Simulation summary

Ir diffusion by exchange with a vacancy in rhodium aluminide (RhAl) (Pm-3m) (starting pair Ir_Al–V_Al, lowest pair with Ir at Rh's site, elemental or spontaneous-vacancy rich limits, no competing compounds) was studied in optB86b-vdW on r2SCAN geometries (remark: the same calculation in r2SCAN missed its lab check; an upper bound; diffusion in real samples may be far faster), where its activation energy for diffusion including vacancy formation in the rhodium-rich limit equals 1.88 eV and its activation energy for diffusion including vacancy formation in the aluminum-rich limit equals 3.61 eV. Within HSE, Sn on P's site in zinc-blende GaP (F-43m) (net spin 2 μB at charge +1 and 1 μB at charge 0) (remark: the spin is unsure; the carrier changes its orbital on the way; such barriers missed their lab check, and real ones can be far lower) is found to have a Marcus activation energy for hole capture by the defect in charge state 0 of 0.00 eV. Within rev-vdW-DF2, Ru(cyclo[CH2CHCHCHCHCH])* on Ru(10-15) precovered by O (11.8 per nm²) (in-plane cell area 1.35 nm²) (remark: this method missed its lab check on clean surfaces; the layer rearranges into a higher form than its reference, and a lower one may exist; the search may have missed a lower arrangement of the layer) is found to have a formation energy E_f with respect to solid ruthenium and gaseous CH4 and H2 of 5.67 eV. Within r²SCAN, an extra S atom in amorphous Ta2N (in one cell, at the most stable site, with nearby atoms Ta 2.38, Ta 2.39, Ta 2.41, Ta 2.47, Ta 2.53, Ta 2.62, Ta 2.93 Å away) (remark: a most stable site has a host atom moved to another place, and a lower one may have been missed; a learned potential made the glass) is found to have a Bader charge Q_B of sulfur of -1.49 e, an est. partial vol. of S of 10.5 Å³ and a displacement of the most displaced host atom (N) of 2.84 angstrom. N-doped Pca2₁ ZrO2 with N substituting on 3.12% of the anion sublattice and compensating O vacancies on 1.56% of O sites ((001)-oriented layer strained +2% along both in-plane axes, Zr32O61N2 cell) was studied in HSE06 on r2SCAN+rVV10 geometries (remark: not checked against measurements), where its calculated band gap E_g (counting any defect levels) equals 4.45 eV. Within r2SCAN on HSE06 geometries, a complex of Zr-site Al and Zr-site Ta (Al_Zr–Ta_Zr) in m-zirconium(IV) oxide (charge -1, spin 1/2, about C1 symmetry, nucleus: O with 1 Ta at 2.02 Å and 2 Zr at 2.08 to 2.11 Å, 2.02 Å from the atom with the most spin) (remark: in a test radical the isotropic part was over 25% off the all-electron value) is found to have a ¹⁷O hyperfine coupling (A_xx + A_yy + A_zz)/3 of 0.71 MHz and an anisotropic ¹⁷O hyperfine coupling constant b (A∥ = a + 2b) of -3.90 MHz. the aqueous cleavage of the Si-Si bond of SiF3-SiF3 (a cluster model of silicon) by HF (3 further explicit waters, etchant at 1 mol/L, associative path) was studied in r2SCAN-D4/SMD//B3LYP-D4 (remark: this method missed its lab check; rough, as its top isn't a saddle), where its largest free energy barrier at 25 °C measured from the reactants or any preceding minimum equals 78.8 kJ/mol and its log10 of the Eyring rate constant per bond (s⁻¹) at 25 °C and 1 M etchant equals -1.0. Within r²SCAN, an In atom (bonded to 5 O and 1 H; to 5 O without the defect; 1.82 Å from the defect) at interstitial H (charge -1; as H on metal; nearest metals In at 1.8 Å, In at 1.8 Å, In at 3.2 Å, In at 3.5 Å and In at 3.6 Å) in amorphous InZnO_x (In/Zn = 2/1) (remark: such values missed their lab check, which had only other elements; a learned potential made the glass; usually not the lowest form at this charge; includes a lasting rearrangement of the glass) is found to have a ¹¹⁵In quadrupolar coupling constant C_Q of 192 MHz and an electric field gradient asymmetry parameter of 0.68. Within HSE06 on r2SCAN+rVV10 geometries, Mg/Zr co-substituted wurtzite-type AlN with cation fractions x_Mg = 25% and x_Zr = 25% and the dopants successively filling adjacent cation planes normal to [0001] (zero stress, Al24Mg12Zr12N48 supercell, homogeneous polarization switching via the layered hexagonal phase) is found to have a calculated band gap E_g (at the transition state) of 3.40 eV. Within HSE06-D3(BJ)//r2SCAN+rVV10, the reaction O-SiHCl2* + H2O → O-SiCl2(OH)* + H2 (co-reactant's ligand exchange; following O-H* + SiHCl3 → O-SiHCl2* + HCl; the grafted Si is bonded to one O of the surface) on α-cristobalite SiO2(101) with 4.9 single silanols per nm² (1.63 nm² cell) (remark: not checked against measurements) is found to have an E_ads before reaction (negative = bound) of -0.71 eV, a reaction energy from separated reactants to separated products of -1.08 eV, an energy of reaction ΔE_r at the most favourable site studied (reactants and products both separated) of -1.15 eV, a reaction energy ΔE_r before product desorption, referenced to the separated reactants of -1.16 eV and an energy cost of releasing the product molecule from the surface into the gas phase of 0.08 eV. Bi_i in amorphous Ir45Ta55 (largest interstitial voids as initial sites, relaxed, arithmetic mean over sites) was studied in PBEsol on r2SCAN geometries (remark: not checked against measurements; a learned potential made the glass), where its insertion energy relative to bulk Bi equals 1.99 eV and its E_sol(TS) of the lowest-barrier hop, ref. bulk Bi equals 3.61 eV. the reaction Al(CH3)3(g) + 1/3 [CuCl]3(g) → Cu(s) + Al(CH3)2Cl(g) + CH3(g) was studied in RPBE//rev-vdW-DF2 (remark: this method missed its lab check, putting depositions too far uphill), where its E_elec(products) − E_elec(reactants) equals 0.51 eV, its ΔG_rxn (200 °C, each gas at 1 bar) equals 0.02 eV, its ΔG_rxn (300 °C, each gas at 1 bar) equals -0.06 eV and its ΔG_rxn (400 °C, each gas at 1 bar) equals -0.15 eV.